Task: estimate the rSCAN result for rhombohedral BAlAsSb in R3m, rhombohedral (at 4 GPa).
Answer: density of states within about 0.2 eV of the Fermi level 0.287 states/eV per atom

Task: estimate the DFT-PBEsol result for monoclinic TaNbV2O10 in Pm, monoclinic (remark: doubtful).
Answer: electron effective mass 1.65 m_e

Task: estimate the DFT (r2SCAN) result for orthorhombic ReSnS2Te2 in Imm2, orthorhombic.
Answer: volume 28.0 Å³/atom

Task: estimate the DFT-PBE result for cubic GaAlO3 in Pm-3m, cubic.
Answer: formation energy -1.52 eV/atom

Task: estimate the rev-vdW-DF2 result for ScGe2SbTe5 in P3m1.
Answer: lattice constant a 4.214 Å, lattice constant c 17.06 Å, density 6.011 g/cm³, mean distance to the nearest neighbour 2.931 Å, shortest distance from Te to its first shell of neighbours 2.887 Å and longest distance from Te to its first shell of neighbours 3.261 Å

Q: What does vdW-DF-C09 give for rhombohedral CrPC in R-3m, rhombohedral?
A: The volume is 10.7 Å³/atom.

Q: What does DFT-PBE give for tetragonal InGaAl2Sb4 in P-4m2, tetragonal (-1% axial strain in the [110] direction)?
A: The mean transverse strain is 0.325 %.

Task: estimate the PBE+D3(BJ) result for monoclinic HfVSe4 in P2/m, monoclinic (-0.75% (100) biaxial strain).
Answer: volume 21.2 Å³/atom

Task: estimate the DFT-PBE result for rhombohedral ordered In0.8Ga0.2P in R3m, rhombohedral.
Answer: density 4.481 g/cm³, mean distance to the nearest neighbour 2.518 Å, lattice constant a 4.152 Å, lattice constant c 50.92 Å and mean distance from the P site to its 4 nearest neighbours 2.545 Å

Q: What does GFN1-xTB (tight binding) give for Ag5FCl4 in I4/mmm?
A: The volume is 21.9 Å³/atom.

Task: estimate the DFT-PBE result for orthorhombic ordered Hf0.5Ti0.5N in Pmmn, orthorhombic (+3% (001) biaxial strain).
Answer: density of states within about 0.2 eV of the Fermi level 0.387 states/eV per atom

Task: estimate the PBE0 result for tetragonal Pb4HgS5 in I-4m2, tetragonal.
Answer: calculated smallest direct gap 2.255 eV

Task: estimate the DFT-PBE result for orthorhombic Zr3Sn3N8 in Imm2, orthorhombic.
Answer: electron effective mass 0.22 m_e

Q: What does vdW-DF give for rhombohedral HfSnO4 in R-3m, rhombohedral (remark: doubtful: it includes the strain energy of another functional's geometry)?
A: The formation energy is -2.46 eV/atom.

Q: What does DFT-PBE give for Ta2Nb3C5 in Amm2?
A: The density is 10.02 g/cm³, the mean distance to the nearest neighbour is 2.270 Å, the lattice constant a is 2.875 Å, the lattice constant b is 15.28 Å, the lattice constant c is 5.289 Å and the mean distance from the C site to its 6 nearest neighbours is 2.275 Å.

Task: estimate the DFT-PBE result for trigonal Co2OTe in P3m1, trigonal.
Answer: density of states within about 0.2 eV of the Fermi level 0.614 states/eV per atom, mean Fermi velocity 2.058 10⁵ m/s, spin polarisation near the Fermi level -24.37 % and largest spin moment on one atom 2.233 μB